{"compound": "Sn3N4", "space_group": "Pnma", "method": "PBEsol", "lowest optical phonon frequency at Γ (imaginary shown as negative) [cm^-1]": -76.99}
{"compound": "Bi4La4Pd3Pt", "space_group": "P-43m, cubic", "method": "PBEsol", "lowest optical phonon frequency at Γ (imaginary shown as negative) [cm^-1]": 66.31}
{"compound": "AlIn2Zr", "space_group": "I-4m2, tetragonal", "method": "r2SCAN", "lowest optical phonon frequency at Γ (imaginary shown as negative) [cm^-1]": 76.05}
{"compound": "CeCl6CsNa2", "space_group": "R3, rhombohedral", "method": "MACE-MPA-0 (machine-learned potential)", "lowest optical phonon frequency at Γ (imaginary shown as negative) [cm^-1]": 28.91}
{"compound": "Pb3SnTe4", "space_group": "Cmmm, orthorhombic", "method": "r2SCAN", "lowest optical phonon frequency at Γ (imaginary shown as negative) [cm^-1]": -30.44}
{"compound": "Sc2Se3", "space_group": "Pnma, orthorhombic", "system": "+1.5% biaxial strain in the (001) plane", "method": "r2SCAN", "lowest optical phonon frequency at Γ (imaginary shown as negative) [cm^-1]": 56.82}
{"compound": "SeO2", "space_group": "P42/mbc", "system": "-2% biaxial strain in the (001) plane", "method": "r2SCAN+D3(BJ)", "lowest optical phonon frequency at Γ (imaginary shown as negative) [cm^-1]": 47.21}
{"compound": "ScAl2Si2", "space_group": "P-3m1", "method": "LDA", "lowest optical phonon frequency at Γ (imaginary shown as negative) [cm^-1]": 158.1}
{"compound": "Pd5GeSi4", "space_group": "P4/mmm", "method": "PBEsol", "lowest optical phonon frequency at Γ (imaginary shown as negative) [cm^-1]": 23.29}
{"compound": "In6LiZr", "space_group": "P4/mmm, tetragonal", "method": "PBEsol", "lowest optical phonon frequency at Γ (imaginary shown as negative) [cm^-1]": 62.04, "phonon resistivity ρ_ph perpendicular to c at T = 300 K [uOhm cm]": 27.27, "ρ_c (phonon-limited, 300 K) [uOhm cm]": 22.48, "EPC constant λ": 0.485, "average distance an electron travels between collisions at 300 K [nm]": 6.583}
{"compound": "CdPb2SeTe2", "space_group": "Imm2, orthorhombic", "method": "PET-OMat-S (machine-learned potential)", "lowest optical phonon frequency at Γ (imaginary shown as negative) [cm^-1]": -28.64}
{"compound": "Co4HfNbSi4", "space_group": "Cmmm, orthorhombic", "method": "r2SCAN", "lowest optical phonon frequency at Γ (imaginary shown as negative) [cm^-1]": 117.2}
{"compound": "Zr4CSb2P", "space_group": "P-3m1", "method": "PBEsol", "lowest optical phonon frequency at Γ (imaginary shown as negative) [cm^-1]": 88.87, "phonon resistivity ρ_ph perpendicular to c at T = 300 K [uOhm cm]": 55.08, "ρ_c (phonon-limited, 300 K) [uOhm cm]": 40.27, "EPC constant λ": 0.489, "average distance an electron travels between collisions at 300 K [nm]": 4.378}
{"compound": "Ti2Cu2Si2AsP", "space_group": "P4mm", "method": "PBEsol", "lowest optical phonon frequency at Γ (imaginary shown as negative) [cm^-1]": 110.4, "phonon resistivity ρ_ph perpendicular to c at T = 300 K [uOhm cm]": 23.19, "ρ_c (phonon-limited, 300 K) [uOhm cm]": 56.05, "EPC constant λ": 0.216, "average distance an electron travels between collisions at 300 K [nm]": 9.683}
{"compound": "AsBi2Ga3", "space_group": "I-4m2, tetragonal", "method": "r2SCAN", "remark": "metallic, and in good metals electrons carry most of the heat; the lattice part leaves out scattering by electrons, so may be too high", "lowest optical phonon frequency at Γ (imaginary shown as negative) [cm^-1]": 36.30, "lattice thermal conductivity at 300 K, averaged over x, y and z [W/mK]": 9.486, "κ_L (⊥ c, 300 K) [W/mK]": 10.45, "c-axis phonon thermal conductivity κ_ph at T = 300 K [W/mK]": 7.561, "average lattice thermal conductivity of the isotopically pure crystal at 300 K [W/mK]": 9.566}
{"compound": "Ca2Cl2S", "space_group": "P-3m1, trigonal", "method": "HSE06+D3(BJ)", "lowest optical phonon frequency at Γ (imaginary shown as negative) [cm^-1]": 98.84}
{"compound": "CuIn2SbSe2", "space_group": "I-4m2, tetragonal", "method": "SOGGA", "lowest optical phonon frequency at Γ (imaginary shown as negative) [cm^-1]": 31.44}
{"compound": "ordered Ca2NCl0.5I0.5", "space_group": "R-3m, rhombohedral", "system": "+1.2% biaxial strain in the (11-20) plane", "method": "HSE06", "lowest optical phonon frequency at Γ (imaginary shown as negative) [cm^-1]": 57.99}
{"compound": "Li2O4Rb2Th", "space_group": "C2/m, monoclinic", "system": "+0.75% biaxial strain in the (010) plane", "method": "r2SCAN", "lowest optical phonon frequency at Γ (imaginary shown as negative) [cm^-1]": 42.77, "mean high-frequency relative permittivity": 3.196, "directionally averaged long-wavelength refractive index": 1.788}
{"compound": "Mo6Ta", "space_group": "R-3m, rhombohedral", "method": "HSE06", "lowest optical phonon frequency at Γ (imaginary shown as negative) [cm^-1]": 164.3}
{"compound": "As7BGa6", "space_group": "R3m, rhombohedral", "method": "PBEsol", "lowest optical phonon frequency at Γ (imaginary shown as negative) [cm^-1]": 35.83}
{"compound": "Cu2MnNi", "space_group": "I-4m2, tetragonal", "method": "HSE06", "lowest optical phonon frequency at Γ (imaginary shown as negative) [cm^-1]": 165.3}
{"compound": "IrMoNiW", "space_group": "Pmmm, orthorhombic", "method": "HSE06", "lowest optical phonon frequency at Γ (imaginary shown as negative) [cm^-1]": 132.9}
{"compound": "AuAsSe", "space_group": "Cm", "method": "r2SCAN+D3(BJ)", "lowest optical phonon frequency at Γ (imaginary shown as negative) [cm^-1]": 64.64}
{"compound": "At3Cs2K", "space_group": "P-3m1, trigonal", "system": "on the lattice of Rb2KAt3", "method": "PBEsol", "lowest optical phonon frequency at Γ (imaginary shown as negative) [cm^-1]": 35.87, "mean high-frequency relative permittivity": 3.416, "directionally averaged long-wavelength refractive index": 1.848, "birefringence (n_e − n_o)": 0.012}
{"compound": "Al2Mg2S2Se3", "space_group": "P-3m1, trigonal", "method": "rVV10", "lowest optical phonon frequency at Γ (imaginary shown as negative) [cm^-1]": 38.61}
{"compound": "CoGa4Ge4Ni3", "space_group": "I-42m, tetragonal", "system": "-2.4% uniaxial strain along [110]", "method": "PBEsol", "lowest optical phonon frequency at Γ (imaginary shown as negative) [cm^-1]": 89.49}
{"compound": "F5HfK", "space_group": "Immm, orthorhombic", "method": "PBEsol", "lowest optical phonon frequency at Γ (imaginary shown as negative) [cm^-1]": 37.77, "mean high-frequency relative permittivity": 1.909, "directionally averaged long-wavelength refractive index": 1.381}
{"compound": "FeNiRe", "space_group": "P3m1, trigonal", "method": "PET-OMat-S (machine-learned potential)", "remark": "not the ground state", "lowest optical phonon frequency at Γ (imaginary shown as negative) [cm^-1]": 92.50}
{"compound": "Bi3Ga2In3P2", "space_group": "C2, monoclinic", "method": "PBEsol", "lowest optical phonon frequency at Γ (imaginary shown as negative) [cm^-1]": 39.95}
{"compound": "CN4Ta2W3", "space_group": "P-6m2, hexagonal", "method": "PBEsol", "lowest optical phonon frequency at Γ (imaginary shown as negative) [cm^-1]": 70.29, "phonon resistivity ρ_ph perpendicular to c at T = 300 K [uOhm cm]": 100.0, "ρ_c (phonon-limited, 300 K) [uOhm cm]": 186.5, "EPC constant λ": 1.468, "average distance an electron travels between collisions at 300 K [nm]": 1.690}
{"compound": "ordered Hf0.5Ti1.5Si", "space_group": "P-3m1, trigonal", "method": "MACE-MPA-0 (machine-learned potential)", "lowest optical phonon frequency at Γ (imaginary shown as negative) [cm^-1]": 128.2}